Crystal	Case	Theory	Result
second transition state in the aqueous cleavage of the Ge-Ge bond of GeH3-GeH3 (a cluster model of germanium) by NH2O⁻	3 further explicit waters, etchant at 1 mol/L, direct path with no adduct; at this point: Ge-O forms and H transfer	ωB97M-V/SMD//B3LYP-D4	intrinsic atomic orbital charge on the central Ge 0.78 e; intrinsic atomic orbital charge on the leaving Ge -0.06 e; Ge-O Wiberg bond order (forming bond) 0.29
TS3, Ge-Si scission of Ge(OH)3-SiH3 (SiGe cluster) by OH⁻ + N(CH3)4⁺, aqueous	3 further explicit waters, etchant at 1 mol/L, its parts already together, associative path; at this point: H transfer	ωB97M-V/SMD//B3LYP-D4	intrinsic atomic orbital charge on the central Ge 1.75 e; intrinsic atomic orbital charge on the leaving Si -0.07 e
fourth transition state in the aqueous oxidation of the Ge-Si bond of Ge(OH)F2-SiH3 (a cluster model of SiGe) by H2O2	3 further explicit waters, etchant at 1 mol/L, multistep oxidation; at this point: 2 H transfers	ωB97M-V/SMD//B3LYP-D4	intrinsic atomic orbital charge on the central Ge 1.00 e; intrinsic atomic orbital charge on the leaving Si 1.02 e